crystal & space group & system & method & result \\
\hline
ScInAl2N4 & C2/m & - & TASK & theoretical smallest valence-to-conduction band gap at the same k-point 2.863 eV \\
trigonal Zn$_3$HgCa$_2$O$_6$ & P3m1, No. 156 & - & DFT-HSE06 & theoretical smallest valence-to-conduction band gap at the same k-point 1.336 eV; hole eff. mass (directional harmonic avg.) 1.052 m₀ \\
GeSiO4 & I41md & +2% uniaxial strain along [110] & DFT-HSE06 & theoretical smallest valence-to-conduction band gap at the same k-point 5.239 eV \\
KInCl3 & R3 & +0.5% biaxial strain in the (0001) plane & evGW0@r2SCAN & theoretical smallest valence-to-conduction band gap at the same k-point 4.959 eV \\